[optB88-vdW] Hf₂CN (space group R3m): density of states within about 0.4 eV of the Fermi level = 0.337 states/eV per atom
[PBEsol] Ca5Zn3 (space group Fmmm), Ag substituting for Zn (site 2 of 3), 1 in 12: density of states within about 0.4 eV of the Fermi level = 0.891 states/eV per atom
[r2SCAN] Ba₅Ga₅Sn (space group P6̄m2), point defect Y_{Ba} (14-fold site), 1/15 substitution: lattice constant a = 5.972 Å, lattice constant c = 10.87 Å, mean distance from the doped site to its 14 nearest neighbours = 3.457 Å, change in volume per atom = -2.374 %
[GAM] RuCoNi₂Al₄ (space group P4/mmm): density of states within about 0.4 eV of the Fermi level = 0.391 states/eV per atom, spin polarisation near the Fermi level = -3.81 %, largest spin moment on one atom = 0.829 μB
[AM05] TaNb2Mn3 (space group P4/mmm), (110) surface, 4.3 Å film: calculated band gap = 0.00 eV
[vdW-DF2] TaW2MoN4 (space group P-6m2): density of states within about 0.2 eV of the Fermi level = 0.341 states/eV per atom
[HSE06] chalcopyrite copper gallium diselenide, point defect Ta_{Cu}, 1/8 substitution: calculated widest gap near the Fermi level = 0.819 eV, calculated gap between filled and empty levels = 0.000 eV, net spin moment of the cell = 0.000 μB, largest spin moment on one atom = 0.000 μB [measured: undoped CuGaSe2 (chalcopyrite, I-42d): band gap = 1.68 eV]
[r2SCAN] CaO2, (001) film, about 14 Å thick, with Ba for the outermost Ca: ionization potential = 1.25 eV